Crystal, Symmetry, System, Functional, Remark, Result
Ca5Si2N6, "C2/m, monoclinic", "N-on-Si antisite, 4i site at (0.35, 0, 0.93)", HSE06, further charges may be stable, trap level Et − Ev (-1/+1) 1.71 eV; trap depth Ec − Et (-1/+1) 2.01 eV; trap level Et − Ev (-3/-1) 2.58 eV; trap depth Ec − Et (-3/-1) 1.14 eV
UPd2Ge2, "I4/mmm, tetragonal", "(101) facet, terminated by half a plane of U, with Pd beneath", r²SCAN, -, outward shift δz of outer U atoms with respect to mid-slab -0.41 angstrom
TaRu3, R-3m, "(0001) surface, ending in 3 Ru over Ta", r²SCAN, -, work function 4.8 eV
copper iron sulfide, "I-42d, tetragonal", "(101) facet, S-terminated, with Fe, S and Fe beneath, from the bulk band edges", r²SCAN, -, CBM depth below vacuum 5.7 eV
rutile germanium oxide, "P42/mnm, tetragonal", "Ge-vacancy-assisted migration of Ge-site Ga, q=-5", HSE06, "The guest and the vacancy have formal charges of one sign, so they may repel, and be kept together only by the definition", migration barrier Em in the [1 -1 0] direction 2.68 eV; energy of the highest saddle point for an impurity jump 1.79 eV
Fe0.25V1.75O3, "C2/c, monoclinic", random solid solution, r2SCAN+U, -, volume 10 Å³/atom
As2S1.125Se1.875, "P21/c, monoclinic", random solid solution, HSE06, -, theoretical energy gap 2.2 eV
NiAs-type niobium monosulfide, "P63/mmc, hexagonal", "(10-11) facet, S-terminated, with Nb beneath and, on the other side, Nb-terminated, with S beneath", r²SCAN, -, surface energy averaged over both terminations 1.13 J m⁻²; average isotropic surface stress (positive = tensile) 0.4 N/m
BaAg2BiP, "P4/nmm, tetragonal", "(112) facet, P-terminated, with Ag beneath", r2SCAN+rVV10, -, surface energy 0.7 J m⁻²
Sc6Se2S, P21/c, "(010) surface, ending in Sc over Sc and Se", r²SCAN, -, outward shift δz of outer Sc atoms with respect to mid-slab -0.25 angstrom
mullite-type Bi2Fe2Ga2O9, -, "(001) facet, terminated by half a plane of Bi2O2, with 2 O beneath", r2SCAN+U, -, μ_loc (topmost Fe atoms) 3.85 μB
titanium nitride iodide, "Pmmn, orthorhombic", -, HSE06, -, theoretical electronic band gap of a single layer 0.65 eV
HfTi6Sn4, "R-3m, rhombohedral", "(0001) facet, Sn-terminated, with 3 Ti beneath", r²SCAN, -, surface energy 1.3 J m⁻²
K2Hg7, "P-3m1, trigonal", "(10-11) facet, terminated by half a plane of K, with Hg beneath", r²SCAN, -, direction-averaged surface stress (tensile positive) 0.2 N/m
M-yttrium niobate, -, Y-site Mg, HSE06, -, trap level Et − Ev (+2/+3) 0.41 eV; trap depth Ec − Et (+2/+3) 4.83 eV
Cu2InGaS4, "I-4, tetragonal", H interstitial, HSE06, -, trap level Et − Ev (-1/+1) 1.30 eV; trap depth Ec − Et (-1/+1) 0.37 eV
CsAgO, "I4/mmm, tetragonal", "(110) facet, terminated by 2 Cs, with AgO2 beneath", r2SCAN+rVV10, -, surface energy 0.3 J m⁻²
FeV2Se4, "Cm, monoclinic", "(20-1) facet, Se-terminated, with Se and V beneath, from the bulk band edges", r²SCAN, -, valence band maximum below the vacuum level 5.2 eV
MnVSbO6, "Pbcn, orthorhombic", "(010) facet, terminated by 2 O, with Mn beneath, from the bulk band edges", HSE06, -, valence band maximum below the vacuum level 6.2 eV
CaMg3(CO3)4, R32, self-trapped hole, r²SCAN, -, polaron stabilization energy 1.09 eV; energy level above the valence band maximum 2.35 eV; lattice deformation energy 1.26 eV; migration barrier 0.53 eV
IrPS, "P213, cubic", S-site Cl, r2SCAN with HSE06 band edges, further charges may be stable, zero-phonon line for hole capture in charge state 0 2.16 eV; Franck-Condon shift dFC for capture of a hole by a center of charge 0 0.27 eV; mean phonon energy of the q → q + 1 hole-capture transition with q = 0 35 meV; lower bound on the HR factor for hole capture at charge 0 7.6; classical nonradiative hole-trapping barrier (defect charge 0 before capture) 3.39 eV; emission maximum assuming radiative hole capture by a center of charge 0 1.90 eV
antifluorite Mg2Sn, Fm-3m, "Li on Mg's site, in the growth that favours it most", r2SCAN with HSE06 band edges, -, formation energy in the 0 charge state with the Fermi level at the valence band maximum 0.11 eV; formation energy in the -1 charge state with the Fermi level at the valence band maximum 0.12 eV
Sc2Se3, R-3m, -, r2SCAN+rVV10, -, electron affinity EEA of the free-standing monolayer 4.89 eV; layer height h from lowest to highest nucleus 6.22 angstrom; layer strain upon isolation from the bulk 0.0 %; interlayer spacing in the crystal 9.92 angstrom; distance of closest approach between atoms of different layers 3.70 angstrom
B2 ScMg, -, "(111) facet, terminated by half a plane of Sc, with Mg beneath", r²SCAN, -, work function 3.3 eV